I6InRb2Y (R3, rhombohedral)
functional: r²SCAN+rVV10
elastic constant (C15): 0.0 GPa

Cu2Ga2Pd (C2/m, monoclinic)
functional: DFT-r2SCAN
electrons per atom (filled shells, Pd 4d): 9.3
band centre from the Fermi level (filled shells, Pd 4d): -3.75 eV
electrons per atom (filled shells, Cu 3d): 9.7
band centre from the Fermi level (filled shells, Cu 3d): -3.41 eV
electrons per atom (filled shells, Ga 4s): 1.2
band centre from the Fermi level (filled shells, Ga 4s): -7.11 eV

Mg2Ni6BC (Fm-3m)
functional: DFT-r2SCAN
absorption of a small sphere in water (400 to 700 nm): 22 μm²/μm³
absorption of a small sphere in water (700 to 1350 nm): 6.4 μm²/μm³

Y6FeSi2S14 (P3)
functional: DFT-r2SCAN
elastic constant (C15): 1.1 GPa

AlCoPtTi (F-43m, cubic)
functional: DFT-r2SCAN
net moment: 0.50 μB per atom

LiNa2NpO4 (P2/m, monoclinic)
functional: DFT-r2SCAN
sizes of spin moments (with spin-orbit coupling, Np): 1.60 μB
net spin moment (with spin-orbit coupling): 1.90 μB per formula unit

In2LaPt2 (I4/mmm, tetragonal)
functional: DFT-r2SCAN
nearest neighbours (Pt–Pt): 2.64 Å
nearest neighbours (Pt–In): 2.76 Å
nearest neighbours (La–Pt): 3.33 Å

RhSbY4 (C2/c, monoclinic)
functional: DFT-r2SCAN
magnetisation: 0.00 T
spin polarisation at Fermi level: -23 %

La8Ge5Se (I-4)
functional: DFT-r2SCAN
mean Bader charge (La): 1.36 e
mean Bader charge (Ge): -1.88 e
mean Bader charge (Se): -1.46 e

Cl5Li (Cm, monoclinic)
functional: r²SCAN+rVV10
electron mass (at 2° from c): 0.49 m_e
electron mass (along b): 6.5 m_e
electron mass (at 2° from the normal to the bc plane): 8.3 m_e

CsRbCoCl4 (P21/m)
functional: r²SCAN+U+rVV10
calculated band gap: 3.64 eV

Lu11O24Y5 (C2, monoclinic)
functional: r²SCAN+SOC
valence spin splitting: 0.00 meV
valence spin splitting coefficient α: 0.05 eV Å
conduction spin splitting: 0.00 meV

CrI8K3Rb3 (C2/m, monoclinic)
functional: r²SCAN+U+rVV10
site moments (Cr): 3.79 μB

GaGe3Pt4Sr2 (P-4m2, tetragonal)
functional: DFT-r2SCAN
resistivity times mean free path along worst axis: 33.4 ×10⁻¹⁶ Ω m²

HfPu2S6Tl3 (C2/m, monoclinic)
functional: r²SCAN+rVV10
nearest neighbours (Hf–S): 2.57 Å
nearest neighbours (Pu–S): 2.79 Å
nearest neighbours (Tl–S): 3.16 Å

Er4O3Br4 (Pmm2)
functional: r²SCAN+rVV10 shifted to the HSE06 gap
refractive index at long wavelengths: 2.23
electronic permittivity: 4.99
refractive index at 589 nm: 2.57
birefringence at long wavelengths: 0.156
birefringence at 589 nm: 0.279
onset of direct absorption at 1 per μm: 2.18 eV

Li6Mn5O10 (Cm)
functional: r²SCAN+U
electrons per atom (filled shells, Mn 3d): 5.0
band centre from the valence band top (filled shells, Mn 3d): -4.23 eV
electrons per atom (filled shells, O 2p): 5.2
band centre from the valence band top (filled shells, O 2p): -4.17 eV

MgCrVO4 (Imma)
functional: r²SCAN+U
net moment: 0.14 μB per atom

LiPuSe4Sn2 (P2/m, monoclinic)
functional: r²SCAN+rVV10 shifted to the HSE06 gap
refractive index at long wavelengths: 3.23
electronic permittivity: 10.4
refractive index at 589 nm: 3.50
birefringence at long wavelengths: 0.168
birefringence at 589 nm: 0.292
onset of direct absorption at 1 per μm: 1.32 eV

FeNi3Pt12 (P4/mmm, tetragonal)
functional: DFT-r2SCAN
energy of formation: -0.14 eV per atom

Na2GaTiCl6 (P1)
functional: DFT-HSE06
sizes of the largest moments within atomic spheres (Ti): 0.83 μB

Ca2CuIn3 (Pmm2, orthorhombic)
functional: DFT-r2SCAN
states at the Fermi level per eV per atom of its element (Ca 3d): 0.30
states at the Fermi level per eV per atom of its element (Cu 3d): 0.069
states at the Fermi level per eV per atom of its element (In 5s): 0.020
states at the Fermi level per eV per atom of its element (In 5p): 0.38

Cu3Ni3Te8 (R-3m, rhombohedral)
functional: DFT-r2SCAN
states at the Fermi level: 0.62 per eV per atom

Tl2ZnGeCl6 (R-3)
functional: r²SCAN+rVV10
band centre from the valence band top (filled shells, Ge 4s): -5.87 eV
electrons per atom (filled shells, Ge 4p): 1.5
electrons per atom (filled shells, Cl 3p): 5.5
band centre from the valence band top (filled shells, Cl 3p): -2.72 eV

ZrPd7Sn2 (I4/mmm)
functional: DFT-r2SCAN
reflectance (450 nm): 60 %
reflectance (550 nm): 64 %
reflectance (633 nm): 62 %
reflectance (650 nm): 60 %

BiCoGaLa2 (P4/mmm, tetragonal)
functional: r²SCAN+rVV10
states at the Fermi level per eV per atom of its element (La 5d): 0.51
states at the Fermi level per eV per atom of its element (La 4f): 0.061
states at the Fermi level per eV per atom of its element (Co 3d): 0.27
states at the Fermi level per eV per atom of its element (Ga 4s): 0.010
states at the Fermi level per eV per atom of its element (Ga 4p): 0.36
states at the Fermi level per eV per atom of its element (Bi 6s): 0.010

Ba3Mg7Pt4 (C2/m, monoclinic)
functional: DFT-r2SCAN
width of hyperbolic range: 0.00 eV
mean interband ε2 from 800 to 2500 nm: 39

AlBaBi2Li (I-4m2, tetragonal)
functional: r²SCAN+rVV10
distance to the next valence band: 0.35 eV

IrNi5Zn6 (Cmmm, orthorhombic)
functional: DFT-r2SCAN
interband ε2 (0.5 eV): 48
interband ε2 (0.75 eV): 32
interband ε2 (1 eV): 29
interband ε2 (1.25 eV): 26
interband ε2 (1.5 eV): 22
interband ε2 (2 eV): 17

MnRe2O8 (C2/m)
functional: r²SCAN+U+rVV10 shifted to the HSE06 gap
refractive index at long wavelengths: 2.05
electronic permittivity: 4.20
refractive index at 589 nm: 2.12
birefringence at long wavelengths: 0.054
birefringence at 589 nm: 0.071
Abbe number: 22

CaRh6Si4 (P-6m2)
functional: DFT-r2SCAN
unscreened plasma energy of free electrons: 3.38 eV
least unscreened plasma energy over polarisations: 3.32 eV
lowest plasmon: 19.62 eV
sunlight absorbed by an opaque piece: 46 %
daylight through a 10 nm film: 22 %
width of hyperbolic range: 0.00 eV

Fe2Ti2Zn (Immm, orthorhombic)
functional: DFT-r2SCAN
volume: 14.3 Å³ per atom